r2SCAN meta-GGA run on CaHg4F10 (space group I4/m) finished: theoretical least direct gap with spin-orbit coupling = 1.83 eV
r2SCAN meta-GGA run on RbAgHfS3 (space group P21/m) finished: theoretical least direct gap with spin-orbit coupling = 1.32 eV
r2SCAN+rVV10 run on K2UCl8 (space group C2/m) finished: theoretical least direct gap with spin-orbit coupling = 0.30 eV
r2SCAN meta-GGA run on TlHSeO4 (space group P21/m) finished: theoretical least direct gap with spin-orbit coupling = 4.16 eV
r2SCAN meta-GGA run on Bi2CuVO7 (space group P-1) finished: theoretical least direct gap with spin-orbit coupling = 0.43 eV
r2SCAN+rVV10 run on Na2LiInI4 (space group Cmcm) finished: theoretical least direct gap with spin-orbit coupling = 3.35 eV
r2SCAN+rVV10 run on PdTeI6 (space group C2/m) finished: theoretical least direct gap with spin-orbit coupling = 0.72 eV
r2SCAN+rVV10 run on Cs3LaBi2O6 (space group P-3m1) finished: theoretical least direct gap with spin-orbit coupling = 3.15 eV
r2SCAN+rVV10 run on Rb3TaPoSe3 (space group R3m) finished: theoretical least direct gap with spin-orbit coupling = 1.85 eV
r2SCAN+rVV10 run on Al2SbP (space group P-4m2) finished: theoretical least direct gap with spin-orbit coupling = 0.76 eV
r2SCAN meta-GGA run on Hf2Fe2CoIrAl2 (space group P-4m2) finished: theoretical least direct gap with spin-orbit coupling = 0.17 eV
r2SCAN+rVV10 run on Ca3SnCl8 (space group R-3m) finished: theoretical least direct gap with spin-orbit coupling = 4.01 eV
r2SCAN+rVV10 run on Na3AcSb2Se6 (space group C2/m) finished: theoretical least direct gap with spin-orbit coupling = 1.99 eV
r2SCAN meta-GGA run on Rb3OsH7 (space group Fmm2) finished: theoretical least direct gap with spin-orbit coupling = 2.93 eV
r2SCAN+rVV10 run on In3IBrCl (space group P2_1/m) finished: theoretical least direct gap with spin-orbit coupling = 1.85 eV
r2SCAN+rVV10 run on Tl2InI5 (space group Cm) finished: theoretical least direct gap with spin-orbit coupling = 1.88 eV
r2SCAN meta-GGA run on Zn2Sn3O8 (space group C2/m) finished: theoretical least direct gap with spin-orbit coupling = 2.12 eV
r2SCAN+rVV10 run on SrMg2Bi2 (space group I4/mmm) finished: theoretical least direct gap with spin-orbit coupling = 0.37 eV
r2SCAN+rVV10 run on PtIr2(NH3)10Cl10 (space group C2/m) finished: theoretical least direct gap with spin-orbit coupling = 0.51 eV
r2SCAN+rVV10 run on Ca5Sb2Te2 (space group Cmce) finished: theoretical least direct gap with spin-orbit coupling = 0.83 eV
r2SCAN meta-GGA run on LiSnO(AsO4) (space group C2/c) finished: theoretical least direct gap with spin-orbit coupling = 3.11 eV
r2SCAN+rVV10 run on Bi2HgF12 (space group P-1) finished: theoretical least direct gap with spin-orbit coupling = 2.15 eV
r2SCAN meta-GGA run on Sn5O(PO4)6 (space group R-3) finished: theoretical least direct gap with spin-orbit coupling = 3.51 eV
r2SCAN+rVV10 run on Sr3PbCl8 (space group I4/mmm) finished: theoretical least direct gap with spin-orbit coupling = 4.17 eV
r2SCAN meta-GGA run on RaMnH9 (space group P6_3/mmc) finished: theoretical least direct gap with spin-orbit coupling = 3.82 eV
r2SCAN+rVV10 run on Tl2YAcSe4 (space group P2/m) finished: theoretical least direct gap with spin-orbit coupling = 1.76 eV
r2SCAN+rVV10 run on Pb2SnS4 (space group Cmmm) finished: theoretical least direct gap with spin-orbit coupling = 0.34 eV
r2SCAN meta-GGA run on Tl2Cu2TiS4 (space group P4_2/mcm) finished: theoretical least direct gap with spin-orbit coupling = 1.40 eV
r2SCAN+rVV10 run on C4H10Sb (space group P-1) finished: theoretical least direct gap with spin-orbit coupling = 1.48 eV
r2SCAN+rVV10 run on CdHfBr6 (space group P-31c) finished: theoretical least direct gap with spin-orbit coupling = 3.16 eV
r2SCAN+rVV10 run on AgGaI4 (space group I-4) finished: theoretical least direct gap with spin-orbit coupling = 2.40 eV
r2SCAN meta-GGA run on Pb2ScSbO6 (space group C2/c) finished: theoretical least direct gap with spin-orbit coupling = 2.93 eV